Simulation summary

At the r2SCAN level, the Bi1 Cl1 Mn1 S2 (001) surface (space group Pnma) (Bi-terminated, with SCl beneath) shows a surface energy γ of 0.4 J m⁻².

According to r2SCAN, the (010) surface of Tb3Pd7P4 (space group C2/m) (ending in Tb3Pd7P4 over Tb3Pd7P4) has a surface energy γ of 1.4 J m⁻².

According to r2SCAN+rVV10, the Ag3 Bi1 Te4 (100) surface (space group C2/m) (terminated by half a plane of Ag, with Te beneath) has a surface energy γ of 0.5 J m⁻².

According to r2SCAN, the Ag1 Sc1 Se2 (10-12) surface (space group P-3m1) (Se-terminated, with AgSc beneath) has a surface energy γ of 0.3 J m⁻².

According to r2SCAN+U, the (100) surface of NiB4O7 (space group Cmcm) (ending in O over B) has a surface energy γ of 0.9 J m⁻².

At the r2SCAN level, the N1 Pa1 (110) surface (space group Fm-3m) (terminated by half a plane of N1 Pa1, with N1 Pa1 beneath) shows a surface energy γ of 2.5 J m⁻².

At the r2SCAN level, the La1 Pd5 Si2 (103) surface (space group Immm) (Si-terminated, with 2 Pd beneath) shows a surface energy γ of 1.2 J m⁻².

At the r2SCAN level, the In1 Pt1 Sr1 (001) surface (space group Pnma) (In-terminated, with Pt beneath) shows a surface energy γ of 1.0 J m⁻².

At the r2SCAN level, the O15 S2 Sb6 (110) surface (space group Ccc2) (terminated by half a plane of O, with S (out of OS), O, O (out of OS), O, Sb, half a plane of O and Sb beneath) shows a surface energy γ of 0.3 J m⁻².

At the r2SCAN+U level, the Ba1 Ni1 O2 (110) surface (space group Cmcm) (Ba-terminated, with O beneath) shows a surface energy γ of 0.8 J m⁻².

According to r2SCAN, the Al2 Ca3 O6 (101) surface (space group I4/mmm) (AlO-terminated, with O beneath) has a surface energy γ of 1.1 J m⁻².

At the r2SCAN level, the Cr3 Rh1 (111) surface (space group Pm-3n) (terminated by half a plane of Cr, with Rh beneath) shows a surface energy γ of 2.2 J m⁻².

According to r2SCAN+rVV10, the P1 S4 Sc1 (001) surface (space group P-1) (S-terminated, with S and S beneath) has a surface energy γ of 0.1 J m⁻².

According to r2SCAN+U+rVV10, the (010) surface of CoCl2·H2O (space group Pna21) (ending in H over O) has a surface energy γ of 0.2 J m⁻².

At the r2SCAN+rVV10 level, the ordered Mg0.75Hg0.25Se (110) surface (space group Pmn2_1) (HgSe-terminated, with MgSe beneath) shows a surface energy γ of 0.5 J m⁻².

At the r2SCAN level, the Cu2 O3 Sr1 (101) surface (space group Cmmm) (Cu2 O3 Sr1-terminated, with Cu2 O3 Sr1 beneath) shows a surface energy γ of 0.9 J m⁻².

According to r2SCAN, the ordered Ga0.5Al0.5N (010) surface (space group Pmc2_1) (GaN-terminated, with AlN beneath) has a surface energy γ of 1.9 J m⁻².

According to r2SCAN, the (100) surface of Fe3AlSi2 (space group P4/mmm) (ending in half a plane of Fe over AlSi2) has a surface energy γ of 3.4 J m⁻².

At the r2SCAN level, the C3 Er2 Mo2 (001) surface (space group C2/m) (Mo-terminated, with C beneath) shows a surface energy γ of 2.0 J m⁻².

According to r2SCAN, the O6 Ta1 V2 (110) surface (space group P4_2/mnm) (terminated by 3 O, with Ta2V4O6 beneath) has a surface energy γ of 0.9 J m⁻².

At the r2SCAN+rVV10 level, the Ag2 Se1 Sn1 Te2 (110) surface (space group Cmc2_1) (SnTeSe-terminated, with Ag beneath) shows a surface energy γ of 0.4 J m⁻².

According to r2SCAN+rVV10, the O9 S2 W1 (110) surface (space group P2_1/c) (terminated by 2 O (out of 3 O), with O, O (out of 3 O) and OS beneath) has a surface energy γ of 0.3 J m⁻².

According to r2SCAN, the Ca4 Mg1 Rh1 (110) surface (space group C2/c) (Mg-terminated, with Ca beneath) has a surface energy γ of 0.5 J m⁻².

According to r2SCAN, the (10-1) surface of NbMn2P12 (space group C2/c) (ending in P over 3 P) has a surface energy γ of 1.0 J m⁻².